rev-vdW-DF2 gives an ordered monolayer of the sulfonic acid C8H18O3S (R-SO3H → RSO3* + H*, R = octyl, H* on a surface anion) on clean (0001) facet of α-phase Al₂O₃ (areal density 5.11 nm⁻², 1-molecule supercell) (remark: this kind of calculation missed its lab check; such tilts were far too large) a chain tilt angle from the surface normal of 32 deg.
rev-vdW-DF2 predicts that an ordered monolayer of the phosphonic acid C8H19O3P (R-PO(OH)2 → RPO3* + H2, R = octyl) on clean gold (111) surface (areal density 3.43 nm⁻², 1-molecule supercell) (remark: this kind of calculation missed its lab check; such tilts were far too large; without the herringbone reconstruction) has a chain tilt angle from the surface normal of 50 deg.
rev-vdW-DF2 predicts that an ordered monolayer of the alkyne C6H10 (R-C≡CH → RCC* + ½ H2, R = butyl) on clean copper (111) surface (areal density 3.64 nm⁻², 1-molecule supercell) (remark: this kind of calculation missed its lab check; such tilts were far too large) has a chain tilt angle from the surface normal of 66 deg.
rev-vdW-DF2 gives an ordered monolayer of the thiol C6H5F9S (R-SH → RS* + ½ H2, R = 1H,1H,2H,2H-perfluorohexyl) on clean molybdenum (110) surface (areal density 2.86 nm⁻², 1-molecule supercell) (remark: this kind of calculation missed its lab check; such tilts were far too large) a chain tilt angle from the surface normal of 52 deg.
rev-vdW-DF2 predicts that an ordered monolayer of the alkyne C6H10 (R-C≡CH → RCC* + ½ H2, R = butyl) on clean ruthenium (0001) surface (areal density 5.29 nm⁻², 1-molecule supercell) (remark: this kind of calculation missed its lab check; such tilts were far too large) has a chain tilt angle from the surface normal of 17 deg.
rev-vdW-DF2 predicts that an ordered monolayer of the thiol C11H24OS (R-SH → RS* + ½ H2, R = 11-hydroxyundecyl) on bare W(110) (3.54 molecules per nm², 1 per cell) (remark: this kind of calculation missed its lab check; such tilts were far too large) has a chain tilt angle from the surface normal of 51 deg.